| compound | case | method | remark | rate of change of formation energy with (001) in-plane biaxial tensile strain at charge 0 [meV/%] | ∂E_form/∂ε for [100] uniaxial loading with free lateral relaxation, tensile strain positive, charge 0 [meV/%] |
|---|---|---|---|---|---|
| m-HfO2 | C dopant on an O site adjacent to an In dopant on a Hf site, in its lowest form at each charge | r²SCAN | the supercell may bias an open shell's anisotropy; not checked against measurements | -103 | -77 |